Task: estimate the r²SCAN+rVV10 result for Bi1 Pd1 Sr1 (#62).
Answer: maximum plasma energy ħω_p 3.99 eV and plasma frequency anisotropy ωp,max/ωp,mid 1.4